Computed values

Zn₆HfO₈ in Fm-3m by r2SCAN+D3(BJ) => cell volume per atom 11 Å³ per atom
VO₂At in Cmcm, cell parameters taken from TaO₂At by r2SCAN+D3(BJ) => minimum optical phonon frequency ω_min at the Γ point (imaginary modes negative) -615.6 cm-1
Ge₅Si₃ in R3m, ε_[11-20] = +2.4%, uniaxial by Tersoff (force field) => strain energy per atom 5.574 meV per atom, uniaxial normal stress (compression negative) 3.449 GPa
Cu3Au-type MnNi₃, ε_[001] = +2%, uniaxial by DFT-LDA => electronic density of states near the Fermi level (within about 0.2 eV) 1.329 states/eV per atom, mean Fermi speed 2.072 10⁵ m/s, spin polarization near the Fermi level 27.69 %, maximum atom-resolved spin moment 2.713 Bohr magnetons, strain energy per atom 2.638 meV per atom, uniaxial normal stress (compression negative) 4.131 GPa; vs lab value: unstrained MnNi3 (Pm-3m): ordered moment = 3.2 μB (for Mn, ordered alloy)
MgZnSe₂ in P-4m2, SL with (m, n) = (1, 1) by rSCAN => cell volume per atom 24 Å³ per atom
SrPdPt₂O₆ in Cmmm, under biaxial strain of +3% in the (100) plane by HSE06 hybrid DFT (remark: without LO-TO splitting) => highest phonon wavenumber at q = 0 (without LO–TO splitting) 713 cm-1
SnHfO₃ in R3m, R3m starting geometry by RS-DDH => calculated bandgap 4.1 eV
PbHg₂ZnTe₄ in P-4m2 by r2SCAN meta-GGA (remark: without LO-TO splitting) => highest phonon wavenumber at q = 0 (without LO–TO splitting) 167 cm-1
MgHfIrIn in F-43m by r2SCAN meta-GGA => formation energy per atom -0.4 eV per atom
NbCuAg in P6₃/mmc by MACE-MPA-0 (machine-learned potential) => cell volume per atom 16 Å³ per atom
CsIO₃ in R3m by r2SCAN+D4 (remark: without LO-TO splitting) => highest phonon wavenumber at q = 0 (without LO–TO splitting) 766 cm-1
Na₂SrSbH in P4/mmm by GGA-PBEsol => formation energy per atom -0.6 eV per atom
ScSbSe in I4/mmm by GGA-PBEsol => volumetric mass density 6.074 g/cm³, average nearest-neighbor distance 2.746 Å, lattice parameter a 3.996 Å, unit-cell parameter c 16.82 Å, average nearest-neighbor distance at the 4-coordinate Sb site 2.826 Å
Zr2Si2TeSe in P4mm by MACE-MPA-0 (machine-learned potential) (remark: doubtful: it relaxed to a cell whose proportions differ from the given one's by over 8%) => cell volume per atom 20 Å³ per atom
HRhS₂ in Pmn2₁, under biaxial strain of +2% in the (010) plane by HSE06+D3 => cell volume per atom 16 Å³ per atom
Au₂CdSiS₃Te in Cm by CAM-B3LYP => calculated bandgap 3.4 eV